- hexagonal MgNi6P4 [No. 187]: DFT-LDA density of states within about 0.4 eV of the Fermi level 0.515 states/eV per atom
- rhombohedral Sr2Pt6BP [No. 166], neutral P self-interstitial, periodic cell with 30 atoms: DFT-LDA density of states within about 0.4 eV of the Fermi level 0.384 states/eV per atom
- tetragonal Zr4NiSn [No. 124], Pb-on-Sn substitution, 1 out of 4: DFT-LDA density of states within about 0.4 eV of the Fermi level 1.241 states/eV per atom
- tetragonal TaPd9Sb2 [No. 123]: r2SCAN+SOC density of states within about 0.4 eV of the Fermi level 0.492 states/eV per atom
- tetragonal Ba2AuGa3Al4 [No. 115], La-on-Ba substitution, 1 out of 8: r2SCAN meta-GGA density of states within about 0.4 eV of the Fermi level 0.315 states/eV per atom
- tetragonal Fe5Sb4 [No. 87], neutral Fe self-interstitial, periodic cell with 27 atoms: r2SCAN meta-GGA density of states within about 0.4 eV of the Fermi level 0.591 states/eV per atom, spin polarisation near the Fermi level -23.56 %, net spin moment of the cell 39.37 μB, largest spin moment on one atom 2.765 μB
- CrB-type ZrAl [Cmcm], Ta substituting for Zr, 1 in 12: optB88-vdW density of states within about 0.4 eV of the Fermi level 0.771 states/eV per atom
- monoclinic Ba2N2Cl [No. 15]: vdW-DF-C09 density of states within about 0.4 eV of the Fermi level 0.414 states/eV per atom
- cubic V6IrAu [No. 200], neutral Ir-on-Au antisite, periodic cell with 32 atoms: r2SCAN meta-GGA density of states within about 0.4 eV of the Fermi level 0.947 states/eV per atom
- tetragonal Sr2NiTaO6 [No. 87], neutral Ta-on-Sr antisite, periodic cell with 40 atoms: WC density of states within about 0.4 eV of the Fermi level 0.251 states/eV per atom, spin polarisation near the Fermi level -0.64 %, net spin moment of the cell 7.166 μB, largest spin moment on one atom 1.395 μB
- trigonal Ta4WC2N3 [No. 156], vanadium-on-Ta substitution (site 2 of 4), 1 out of 16: HSE06 hybrid DFT density of states within about 0.4 eV of the Fermi level 0.232 states/eV per atom
- TiCoSi [P-62m], Li substituting for Co, 1 in 9: r2SCAN+rVV10 density of states within about 0.4 eV of the Fermi level 0.616 states/eV per atom
- Zr5In2Sn [I4/mcm], Pb substituting for In, 1 in 8: r2SCAN meta-GGA density of states within about 0.4 eV of the Fermi level 1.035 states/eV per atom
- rhombohedral ZrNb3Fe8 [No. 160], Hf-on-Zr substitution, 1 out of 4: DFT (PBEsol) density of states within about 0.4 eV of the Fermi level 1.295 states/eV per atom, spin polarisation near the Fermi level -9.63 %, net spin moment of the cell 30.57 μB, largest spin moment on one atom 1.272 μB
- FePtPdNi5 [P4/mmm], neutral Fe-on-Pt antisite, 32-atom cell: BEEF-vdW density of states within about 0.4 eV of the Fermi level 1.070 states/eV per atom, spin polarisation near the Fermi level -53.57 %, net spin moment of the cell 28.57 μB, largest spin moment on one atom 3.024 μB
- trigonal Ba3ScTi2O9 [No. 164]: HSE06 hybrid DFT (remark: doubtful: the cell isn't fully relaxed) density of states within about 0.4 eV of the Fermi level 0.171 states/eV per atom, spin polarisation near the Fermi level -87.81 %, largest spin moment on one atom 0.313 μB
- NiPSe3 [C2/m], Si substituting for P, 1 in 6: rVV10 (remark: not the ground state; doubtful: the moment doesn't fit the electron count, so bands are partly filled on this k-mesh) density of states within about 0.4 eV of the Fermi level 0.496 states/eV per atom, spin polarisation near the Fermi level 10.71 %, net spin moment of the cell 8.598 μB, largest spin moment on one atom 0.914 μB
- hexagonal PtPd [No. 187], neutral Pd vacancy, periodic cell with 36 atoms: DFT (PBEsol) density of states within about 0.4 eV of the Fermi level 1.668 states/eV per atom
- tetragonal HfPtPdCu [No. 119]: DFT (PBEsol) density of states within about 0.4 eV of the Fermi level 0.353 states/eV per atom
- cubic perovskite SrFeO3 [Pm-3m], Nb substituting for Sr, 1 in 8: r2SCAN+rVV10 density of states within about 0.4 eV of the Fermi level 0.216 states/eV per atom, net spin moment of the cell 34.55 μB, largest spin moment on one atom 3.622 μB
- trigonal RuCu8Al3 [No. 156], neutral Ru-on-Cu antisite (site 1 of 8), periodic cell with 36 atoms: r2SCAN+SOC density of states within about 0.4 eV of the Fermi level 0.381 states/eV per atom
- triclinic Ta5Cu4Ge4 [No. 2], neutral N at an interstitial site, periodic cell with 26 atoms: DFT (PBEsol) (remark: doubtful: it relaxed to a cell whose proportions differ from the given one's by over 8%) density of states within about 0.4 eV of the Fermi level 0.354 states/eV per atom
- Pd3In [Pm-3m]: BEEF-vdW density of states within about 0.4 eV of the Fermi level 0.743 states/eV per atom
- rhombohedral Mg4Ta3TiN8 [No. 166]: DFT (PBEsol) density of states within about 0.4 eV of the Fermi level 0.269 states/eV per atom
- tetragonal Sc2HfInC [No. 123]: OFR2 density of states within about 0.4 eV of the Fermi level 0.407 states/eV per atom
- PdPtNi2Si4 [Pm]: OFR2 density of states within about 0.4 eV of the Fermi level 0.311 states/eV per atom
- orthorhombic TiFePd4 [No. 65], neutral Ti vacancy, periodic cell with 36 atoms: r2SCAN meta-GGA (remark: doubtful) density of states within about 0.4 eV of the Fermi level 0.635 states/eV per atom, spin polarisation near the Fermi level -41.64 %, net spin moment of the cell 18.76 μB, largest spin moment on one atom 3.291 μB
- TaRe3S4Te4 [R3m], V substituting for Ta, 1 in 4: r2SCAN+SOC density of states within about 0.4 eV of the Fermi level 0.387 states/eV per atom
- Nb2Cr3Co [R-3m], neutral Nb vacancy, 24-atom cell: DFT (PBEsol) density of states within about 0.4 eV of the Fermi level 1.242 states/eV per atom
- rhombohedral SrRu2IrGa4 [No. 166], neutral Ir vacancy, periodic cell with 32 atoms: r2SCAN meta-GGA density of states within about 0.4 eV of the Fermi level 0.502 states/eV per atom
- tetragonal CrNi14Ga [No. 123], neutral Ga-on-Ni antisite (site 2 of 5), periodic cell with 32 atoms: DFT (PBEsol) density of states within about 0.4 eV of the Fermi level 1.413 states/eV per atom, spin polarisation near the Fermi level -21.60 %, net spin moment of the cell 8.046 μB, largest spin moment on one atom 0.612 μB
- hexagonal Ca3FeN3 [No. 176], neutral Fe vacancy, periodic cell with 28 atoms: r2SCAN meta-GGA (remark: doubtful) density of states within about 0.4 eV of the Fermi level 0.196 states/eV per atom, spin polarisation near the Fermi level 58.95 %, net spin moment of the cell 0.210 μB